{"formula": "Al10Si2O19", "sg": "Pm", "xc": "r2SCAN+rVV10", "lattice thermal conductivity along a at 300 K by the Boltzmann equation in r2SCAN [W/(m K)]": 7.55, "lattice thermal conductivity along b at 300 K by the Boltzmann equation in r2SCAN [W/(m K)]": 33.71, "lattice thermal conductivity along c at 300 K by the Boltzmann equation in r2SCAN [W/(m K)]": 7.06, "free path beyond which half of the heat is carried at 300 K by the Boltzmann equation in r2SCAN [nm]": 27.1, "mean lattice thermal conductivity with one isotope of each element at 300 K by the Boltzmann equation in r2SCAN [W/(m K)]": 16.15, "share of the heat-carrying phonons' scattering that is by four-phonon collisions at 300 K by the Boltzmann equation in r2SCAN [%]": 8.6}
{"formula": "Ni₅Al₂Ge", "sg": "No. 65", "case": "spin-orbit: if heavy", "xc": "r2SCAN with the coupling to phonons", "Sommerfeld coefficient γ in r2SCAN, with any correction for spin-orbit coupling [mJ/(mol K²)]": 15.07}
{"formula": "SrAl2O4", "sg": "P21/c", "case": "(100) surface", "xc": "r2SCAN meta-GGA", "surface energy [J/m²]": 1.28}
{"formula": "spinel Ag₂MoO₄", "case": "temperature: 300", "xc": "PET-MAD, anharmonic (SCPH), static frequency at 300 K, on a structure that the potential relaxed and DFT didn't", "static frequency of the lowest optical mode at Γ at 300 K by SCPH in a learned potential [cm⁻¹]": 53}
{"formula": "Pd4AuIn3", "sg": "P4/mmm", "case": "(112) surface", "xc": "r2SCAN+rVV10", "work function [eV]": 4.69}
{"formula": "LaTl₂Bi₂", "sg": "No. 63", "xc": "r2SCAN+rVV10", "formation energy [eV per atom]": -0.53}
{"formula": "Fe₃Ag", "sg": "No. 221", "xc": "r2SCAN meta-GGA", "formation energy [eV per atom]": 0.33}
{"formula": "InHf₄N₃", "sg": "No. 194", "xc": "r2SCAN meta-GGA", "shear modulus [GPa]": 122, "Young's modulus [GPa]": 304}